We ran DFT-r2SCAN on AlGeY2 (Amm2) and found that its plasma frequency is 2.38 eV, its rms Fermi velocity is 3.96 ×10⁵ m/s, its resistivity times mean free path is 36.6 ×10⁻¹⁶ Ω m², its lowest plasma frequency is 1.01 eV, its highest plasma frequency is 3.81 eV and its resistivity times mean free path along best axis is 14.8 ×10⁻¹⁶ Ω m².
When C3MnU2 (Immm) is calculated with DFT-r2SCAN, the plasma frequency is 1.66 eV, the rms Fermi velocity is 1.55 ×10⁵ m/s, the resistivity times mean free path is 29.4 ×10⁻¹⁶ Ω m², the lowest plasma frequency is 0.88 eV, the highest plasma frequency is 2.54 eV and the resistivity times mean free path along best axis is 12.9 ×10⁻¹⁶ Ω m².
We ran DFT-r2SCAN on AlGa4In2 (Cmmm) and found that its plasma frequency is 9.43 eV, its rms Fermi velocity is 13.0 ×10⁵ m/s, its resistivity times mean free path is 7.71 ×10⁻¹⁶ Ω m², its lowest plasma frequency is 8.56 eV, its highest plasma frequency is 10.16 eV and its resistivity times mean free path along best axis is 6.87 ×10⁻¹⁶ Ω m².
When La3Ni6Sb5 (Pmmn) is calculated with DFT-r2SCAN, the plasma frequency is 2.60 eV, the rms Fermi velocity is 2.88 ×10⁵ m/s, the resistivity times mean free path is 22.4 ×10⁻¹⁶ Ω m², the lowest plasma frequency is 1.91 eV, the highest plasma frequency is 3.42 eV and the resistivity times mean free path along best axis is 13.8 ×10⁻¹⁶ Ω m².
We ran DFT-r2SCAN on Au3C3Nb4Zr2 (C2/c) and found that its plasma frequency is 2.96 eV, its rms Fermi velocity is 3.05 ×10⁵ m/s, its resistivity times mean free path is 18.8 ×10⁻¹⁶ Ω m², its lowest plasma frequency is 2.31 eV, its highest plasma frequency is 3.37 eV and its resistivity times mean free path along best axis is 15.2 ×10⁻¹⁶ Ω m².
When AlLa2Pd3Sn4 (P-4m2) is calculated with DFT-r2SCAN, the plasma frequency is 3.99 eV, the rms Fermi velocity is 6.26 ×10⁵ m/s, the resistivity times mean free path is 20.4 ×10⁻¹⁶ Ω m², the lowest plasma frequency is 2.75 eV, the highest plasma frequency is 4.49 eV and the resistivity times mean free path along best axis is 16.9 ×10⁻¹⁶ Ω m².
When AlTi2 (Cmcm) is calculated with DFT-r2SCAN, the plasma frequency is 2.05 eV, the rms Fermi velocity is 2.14 ×10⁵ m/s, the resistivity times mean free path is 27.5 ×10⁻¹⁶ Ω m², the lowest plasma frequency is 1.79 eV, the highest plasma frequency is 2.35 eV and the resistivity times mean free path along best axis is 22.1 ×10⁻¹⁶ Ω m².
We ran DFT-r2SCAN on DyGeTi (P4/nmm) and found that its plasma frequency is 2.82 eV, its rms Fermi velocity is 4.15 ×10⁵ m/s, its resistivity times mean free path is 26.4 ×10⁻¹⁶ Ω m², its lowest plasma frequency is 1.75 eV, its highest plasma frequency is 3.23 eV and its resistivity times mean free path along best axis is 20.5 ×10⁻¹⁶ Ω m².
When PtSe2Zr6 (P-62m) is calculated with DFT-r2SCAN, the plasma frequency is 3.00 eV, the rms Fermi velocity is 4.20 ×10⁵ m/s, the resistivity times mean free path is 24.0 ×10⁻¹⁶ Ω m², the lowest plasma frequency is 1.53 eV, the highest plasma frequency is 4.72 eV and the resistivity times mean free path along best axis is 10.1 ×10⁻¹⁶ Ω m².
When Ge3Ta2Ti3 (P63/mcm) is calculated with DFT-r2SCAN, the plasma frequency is 2.49 eV, the rms Fermi velocity is 2.44 ×10⁵ m/s, the resistivity times mean free path is 22.3 ×10⁻¹⁶ Ω m², the lowest plasma frequency is 1.82 eV, the highest plasma frequency is 3.47 eV and the resistivity times mean free path along best axis is 14.6 ×10⁻¹⁶ Ω m².
We ran DFT-r2SCAN on CuSc2Ti (P4/mmm) and found that its plasma frequency is 2.92 eV, its rms Fermi velocity is 2.47 ×10⁵ m/s, its resistivity times mean free path is 15.7 ×10⁻¹⁶ Ω m², its lowest plasma frequency is 2.40 eV, its highest plasma frequency is 3.15 eV and its resistivity times mean free path along best axis is 14.9 ×10⁻¹⁶ Ω m².
We ran DFT-r2SCAN on LaPt2Sr (P4/mmm) and found that its plasma frequency is 4.79 eV, its rms Fermi velocity is 7.40 ×10⁵ m/s, its resistivity times mean free path is 16.8 ×10⁻¹⁶ Ω m², its lowest plasma frequency is 4.71 eV, its highest plasma frequency is 4.83 eV and its resistivity times mean free path along best axis is 16.6 ×10⁻¹⁶ Ω m².